We ran r2SCAN meta-GGA on Hg2MgY (space group Fm-3m, cubic) and found that its formation energy is -0.5 eV per atom.